First-principles data

| compound | space group | method | enthalpy of formation [eV/atom] |
|---|---|---|---|
| Ti2RuAl | P4/mmm, no. 123 | PBEsol | -0.50 |